Simulation summary

r²SCAN, with faces that a learned potential relaxed and DFT didn't run on GaZrTaO6 in P321 finished: E_form of a 5 nm particle from MLFF-relaxed slabs not re-relaxed in DFT = -2.860 eV atom⁻¹
r²SCAN+rVV10, with faces that a learned potential relaxed and DFT didn't run on rhombohedral Sn5Se9 in #166 finished: E_form of a 5 nm particle from MLFF-relaxed slabs not re-relaxed in DFT = -0.335 eV atom⁻¹
r²SCAN+rVV10, with faces that a learned potential relaxed and DFT didn't run on Hf3TeSe in I4mm finished: E_form of a 5 nm particle from MLFF-relaxed slabs not re-relaxed in DFT = -0.730 eV atom⁻¹
r²SCAN+rVV10, with faces that a learned potential relaxed and DFT didn't run on rhombohedral Sr3IrO6 in #148 finished: E_form of a 5 nm particle from MLFF-relaxed slabs not re-relaxed in DFT = -2.183 eV atom⁻¹